Computed values

LDA on r2SCAN+rVV10 geometries run on polar o-phase (Pca21) HfO2 (011) film with 5 layers of metal ions and vacuum on both sides, polar axis c, bare (remark: not checked against measurements; it may have no barrier to the lower form; only metastable) finished: electron potential energy in vacuum outside the positive polar surface minus that outside the negative one = -1.40 eV
transition-state theory on ωB97M-V//r2SCAN+rVV10 with a CCSD(T) cluster correction run on dimerized Ge(100)-(2×1), θ(H) = 1 ML, one H on every dimer atom, reaction Ge-H* + SiH2Cl2 → Ge-Cl* + SiH3Cl (ligand's swap with surface hydrogen), 1.28 nm² cell (remark: not checked against measurements) finished: log10 of the rate coefficient in s⁻¹ for crossing the barrier out of the adsorbed state at 300 °C = -1.9, log10 of the rate coefficient in s⁻¹ for crossing the barrier out of the adsorbed state at 400 °C = 0.2
rev-vdW-DF2 run on SiH3 adsorbed on Rh(211) precovered with 3.7 Si per nm², 1.07 nm² cell (remark: an adsorbed state may be short-lived) finished: d_min(Si–Rh), adsorbate Si to surface Rh = 2.29 Å, d_min(H–Rh), adsorbate H to surface Rh = 1.65 Å, length of the longest Si-H bond within the adsorbed species = 1.84 Å
RPBE//rev-vdW-DF2 run on SiIN(CH3)2* → SiN(CH3)2* + I* on the Si-terminated Mo5Si3(110) surface (remark: not checked against measurements) finished: energy change of the surface reaction, each species adsorbed on its own = -0.88 eV
rev-vdW-DF2 run on Ni(acac)2 adsorbed on Al-terminated NiAl(100), acac: acetylacetonate finished: d_min(Ni–Al), adsorbate Ni to surface Al = 2.28 Å, nearest-neighbour distance from adsorbate Ni to surface Ni = 2.73 Å, d_min(C–Al), adsorbate C to surface Al = 2.06 Å, d_min(O–Al), adsorbate O to surface Al = 1.82 Å, maximum C–C bond distance in the adsorbate = 1.53 Å, length of the longest C-O bond within the adsorbed species = 1.51 Å
GGA-PBEsol run on α-cristobalite SiO2(101) with 4.9 single silanols per nm², band of the rock of CH3 bonded to Hf (the higher in wavenumber of 2 such; one mode per cell) at the reacting site after the step O-H* + Hf(MeCp)2Me(OMe) → O-Hf(MeCp)2Me* + MeOH, 1.6 nm² cell (remark: not checked against measurements; the product may have lower forms) finished: infrared intensity per cell for polarization perpendicular to the surface = 1.8 km/mol
harmonic transition-state theory on RPBE//rev-vdW-DF2 run on reaction Zr(CH3O)(MeCp)2(CH3)* → Zr(MeCp)2(CH3)* + CH3O* on Al-terminated D023-ZrAl3(110) (remark: the barrier may be too low, as DFT didn't follow the whole path; the reactant is unbound in this method, so this means little) finished: log10(kf/s⁻¹) at 200 °C = 4.9, log10(kf/s⁻¹) at 300 °C = 6.2, log10(kf/s⁻¹) at 400 °C = 7.2
GGA-PBEsol run on 3C-silicon carbide (space group F-43m, No. 216), Pt interstitial migration, path: the lowest for long-range travel, charge +2 (remark: not checked against measurements) finished: activation barrier for hopping = 1.95 eV
GGA-PBEsol run on substitutional Cu on the Sc site at the Al3Sc(111)/Ti(0001) coincidence interface, one solute atom per 0.87 nm², matched at 1:4 surface cells, rotated by 0°, Ti strained by -1.6% and -1.6% (remark: the same calculation in r2SCAN missed its lab check; an idealized interface, with no sites tried inside the Ti; the conductor would break within itself first) finished: Rice-Wang change in work of separation per solute atom, solute on the Ti fracture surface (negative if embrittling) = 1.31 eV
HSE06 hybrid DFT run on interstitial O in non-crystalline Ga-Zn oxide of metal ratio Ga:Zn = 1:2, at a site where it rests at charge 0 as a peroxide ion, with O bonded to Ga at 1.86 Å, Zn at 2.09 Å, and O bonded to Zn at 1.91 Å, Zn at 2.12 Å (remark: a learned potential made the glass; not checked against measurements, and a related check on crystals missed; a single hole may be bound too weakly; one site in one model; includes a lasting rearrangement of the glass; a lower form of another sort isn't counted) finished: effective correlation energy U = -0.65 eV
optB88-vdW//rev-vdW-DF2 run on SiH2Cl adsorbed on the Si-terminated TaSi2(10-12) surface pre-covered by 9.2 Cl nm⁻², 1.53 nm² cell (remark: the same calculation in rev-vdW-DF2 missed its lab check on clean surfaces; the surface itself rearranges; the layer rearranges into a higher form than its reference, and a lower one may exist; the layer has a lower arrangement that the search missed; may include a further rebuilding of the surface; the layer is metastable) finished: formation energy referenced to gas-phase SiH4, HCl and H2 = -0.54 eV, shift in adsorption energy vs. the clean surface (positive if weaker) = 1.04 eV
ωB97M-V with measured sublimation enthalpies run on reaction Ir(MeCp)(chd)(g) + 6 NH3(g) → Ir(s) + C6H6(g) + 6 HCN(g) + 21/2 H2(g), chd: 1,3-cyclohexadiene (remark: this method missed its lab check) finished: enthalpy change of the reaction at 298 K = 10.44 eV
ωB97M-V/C-PCM//B3LYP-D4 run on the aqueous cleavage of the Si-N bond of Si(CH3)3-NHSiH3 (a cluster model of SiCN) by HF2⁻ with NH4⁺, 3 further explicit waters, etchant at 1 mol/L, its parts already together, direct path with no adduct (remark: this method missed its lab check; ωB97M-V's Si-N barriers are far below those from measured etch rates) finished: ΔG‡ at 25 °C (maximum rise in G from the reactants or any prior minimum) = 82.3 kJ/mol, log10 k (Eyring, per bond, k in s⁻¹, 25 °C, 1 M preassociated etchant) = -1.6
r2SCAN on r2SCAN+rVV10 geometries run on bare Si(111), with adatoms and rest atoms (2×2), surface Si atom (bonded to 3 Si, and to Mo of the adsorbate; 1.2 Å below the adsorbate-free surface's top heavy atom) beside reacted MoO2Cl2 (split into ClMoO2 (on Si) and Cl (on Si)), coverage 0.65 per nm² (remark: the real surface's full reconstruction is left out; other products may be lower; less sure, as electrons probably drifted into a level that the hole pulls down) finished: net Bader charge of the core-ionized silicon atom, core-hole charge included = -1.16 e
GGA-PBEsol run on CoSi2 (space group Fm-3m), added Ag atom, having taken the site of one Co, which it pushed off (remark: not checked against measurements) finished: E_f − E_f,min for Ag sites, Co-rich limit bounded by zero native defect formation energy = 0.11 eV, E_f − E_f,min for Ag sites, Si-rich limit bounded by zero native defect formation energy = 0.97 eV, relative formation energy of Ag (most stable site = 0) at chemical potentials midway between the two limits = 0.54 eV
HSE06 on r2SCAN geometries run on gallium arsenide (space group F-43m, No. 216), O_i at the As core of the Lomer edge dislocation, Burgers vector 1/2⟨110⟩, line along ⟨110⟩, glide plane (001), core structure: 5/7 ring, one defect per 16.0 Å of line (remark: not checked against measurements; the crystal between the cell's cores is strongly sheared) finished: most stable charge state at the dislocation core with the Fermi level 47% of the way up the gap = -2 e, most stable charge state in the bulk with the Fermi level 47% of the way up the gap = 0.00 e, ε(0/-2) − E_VBM in the bulk = 1.26 eV